When OsZn4 [P-3m1] is calculated with PBEsol, the calculated band gap is 0.00 eV.
When the (11-21) Rh3ThSi2 surface [P6/mmm] is calculated with r2SCAN+rVV10, the surface energy is 1.88 J/m2.
When the NV⁻ center in 3C-SiC (2.24% ¹³C, 2% ²⁹Si) with a side Ge atom under (−2, −2, 0)% strain is calculated with r2SCAN hyperfine tensors in a cluster-correlation expansion, the Ramsey time T2* is 0.764 µs and the Hahn-echo time T2 is 1.47 ms.
When La2Ce2O7 [Fd-3m] is calculated with HSE06, the calculated band gap is 4.01 eV.